First-principles data

ScHf<sub>3</sub>P<sub>4</sub> (scandium hafnium phosphide) (space group P2/c); r2SCAN; d<sub>NN</sub>(Hf–P) 2.61 angstrom; d<sub>NN</sub>(Sc–P) 2.62 angstrom
V6WGe (space group Pm-3); r2SCAN; reflectivity (450 nm) 57 %; reflectivity (550 nm) 61 %; reflectivity (633 nm) 63 %; reflectivity (650 nm) 63 %
Lu<sub>5</sub>Ge<sub>3</sub>O (space group I4/mcm); r2SCAN; ω<sub>p</sub> 1.91 eV; square root of the mean-square Fermi velocity 2.64 ×10⁵ m/s; ρ<sub>0λ</sub> product 42.1 ×10⁻¹⁶ Ω m²; minimum plasma frequency 1.32 eV; maximum plasma frequency 2.14 eV; resistivity scaling figure of merit ρλ for the best axis 36.0 ×10⁻¹⁶ Ω m²
YZnIn<sub>2</sub> intermetallic (space group P4/mmm); r2SCAN (remark: metallic, and in good metals electrons carry most of the heat); B/G 1.46; v<sub>l</sub> 4.24 km/s; shear wave velocity 2.54 km/s; average sound speed v<sub>avg</sub> 2.81 km/s; characteristic Debye temperature Θ 297 K; minimum phonon thermal conductivity 0.65 W/m-K
CeBeH<sub>5</sub> (cerium beryllium hydride) (space group Imm2); r2SCAN; saturation magnetisation μ_0M_s 0.21 T; electron spin polarisation at ε<sub>F</sub> 87 %
K2AgMnBr6 (space group C2/m); HSE06; calculated band gap 0.00 eV
NbV<sub>3</sub>Mn<sub>4</sub> intermetallic (space group Pmmm); r2SCAN; heat of formation -0.13 eV per atom
V<sub>6</sub>NiGe (vanadium nickel germanide) (space group Pm-3); r2SCAN; ε<sub>2</sub>^inter(3 eV) 18; ε<sub>2</sub>^inter(5 eV) 10
RaCoO<sub>3</sub> (radium cobalt oxide) (space group P6<sub>3</sub>/mmc); HSE06; maximum magnitude of the atomic-sphere moment μ(Co) 1.00 Bohr magnetons
La<sub>6</sub>Ir<sub>2</sub>PtAu<sub>3</sub> intermetallic (space group C2/m); r2SCAN; 5d-projected local density of states at the Fermi level per eV per lanthanum atom 0.61; 4f-projected local density of states at the Fermi level per eV per lanthanum atom 0.077; 5d-projected local density of states at the Fermi level per eV per iridium atom 0.091; 5d-projected local density of states at the Fermi level per eV per platinum atom 0.057; 5d-projected local density of states at the Fermi level per eV per gold atom 0.027
Sr<sub>2</sub>BiGaSe<sub>5</sub> (strontium bismuth gallium selenide) (space group Cmc2<sub>1</sub>); r2SCAN+rVV10; a-axis hole effective mass 0.54 m0; effective hole mass along the crystallographic c axis 0.66 m0; hole effective mass along [010] 1.6 m0
TiVCP (space group P-3m1); r2SCAN; unscreened Drude plasma energy 2.87 eV; lowest-energy plasmon 21.90 eV; absorptance averaged over the solar spectrum in the opaque limit 44 %; visible light transmission (VLT) through a 10 nm film 25 %; hyperbolic bandwidth 0.00 eV; interband ε<sub>2</sub> averaged over 800–2500 nm 43
Y<sub>2</sub>Pd<sub>2</sub>In intermetallic (space group C2/c); r2SCAN; ε<sub>2</sub>^inter(3 eV) 6.9; ε<sub>2</sub>^inter(5 eV) 7.3
CoFeAlS<sub>4</sub> (cobalt iron aluminum sulfide) (space group P4<sub>1</sub>22); r2SCAN; B/G 1.95; v<sub>l</sub> 6.61 km/s; shear wave velocity 3.64 km/s; average sound speed v<sub>avg</sub> 4.06 km/s; characteristic Debye temperature Θ 474 K; minimum phonon thermal conductivity 1.2 W/m-K
MgCu2-type HoAl<sub>2</sub>; r2SCAN; electron occupation of the 5d subshell per holmium atom 2.2; Ho 5d-band center vs. E<sub>F</sub> (occupied states) -1.89 eV; electron occupation of the 3p subshell per aluminum atom 2.2; Al 3p-band center vs. E<sub>F</sub> (occupied states) -3.14 eV
Ni<sub>8</sub>Ge<sub>2</sub>Si (space group Immm); r2SCAN; average volume of nickel atoms by Bader partitioning 11.0 Å^3; average volume of germanium atoms by Bader partitioning 12.7 Å^3; average volume of silicon atoms by Bader partitioning 11.1 Å^3
LaPtAu<sub>2</sub> intermetallic (space group C2/c); r2SCAN (remark: elastically unstable); elastic constant C<sub>11</sub> 144 GPa; elastic constant C<sub>12</sub> 81.5 GPa; elastic constant C<sub>13</sub> 106 GPa; elastic constant C<sub>22</sub> 157 GPa; elastic constant C<sub>23</sub> 87.9 GPa; elastic constant C<sub>33</sub> 159 GPa
CuSbTe (space group P2<sub>1</sub>3); r2SCAN; electron occupation of the 3d subshell per copper atom 9.7; Cu 3d-band center vs. E<sub>F</sub> (occupied states) -3.60 eV; electron occupation of the 5s subshell per antimony atom 1.9; Sb 5s-band center vs. E<sub>F</sub> (occupied states) -9.34 eV; electron occupation of the 5p subshell per antimony atom 3.2; Sb 5p-band center vs. E<sub>F</sub> (occupied states) -3.45 eV
Ir<sub>2</sub>Al<sub>9</sub> intermetallic (space group P2<sub>1</sub>/c); r2SCAN; D(E<sub>F</sub>) 0.20 per eV per atom
BaZn<sub>9</sub>Al<sub>2</sub> intermetallic (space group I4<sub>1</sub>/amd); r2SCAN; Bader partial charge averaged over Ba sites 1.16 e; Bader partial charge averaged over Zn sites -0.29 e; Bader partial charge averaged over Al sites 0.74 e
La<sub>4</sub>RhSn<sub>8</sub> intermetallic (space group Pmm2); r2SCAN; heat of formation -0.74 eV per atom
RuPd<sub>2</sub>Pt<sub>2</sub> intermetallic (space group R-3m); r2SCAN; 4d-projected local density of states at the Fermi level per eV per ruthenium atom 1.89; 4d-projected local density of states at the Fermi level per eV per palladium atom 1.24; 5d-projected local density of states at the Fermi level per eV per platinum atom 1.24
C<sub>28</sub>H<sub>32</sub>B<sub>2</sub>N<sub>8</sub>O<sub>2</sub>S<sub>4</sub>U (space group P-1); r2SCAN+rVV10; d<sub>NN</sub>(H–C) 1.08 angstrom; d<sub>NN</sub>(H–B) 1.20 angstrom; d<sub>NN</sub>(N–C) 1.35 angstrom; shortest C–C distance 1.36 angstrom; d<sub>NN</sub>(C–S) 1.72 angstrom; d<sub>NN</sub>(U–O) 1.79 angstrom
BaIn<sub>2</sub>Ga<sub>2</sub> intermetallic (space group I4/mmm); r2SCAN; electron occupation of the 4s subshell per gallium atom 1.2; Ga 4s-band center vs. E<sub>F</sub> (occupied states) -5.98 eV; electron occupation of the 4p subshell per gallium atom 2.2; Ga 4p-band center vs. E<sub>F</sub> (occupied states) -2.89 eV